Be3ZnSTeSe2 (space group Cm) by PW91 (remark: doubtful: it includes the strain energy of another functional's geometry) -> excess enthalpy over a mechanical mixture of R3m Be3ZnSSe3 and R3m Be3ZnSTe3 20.91 meV atom⁻¹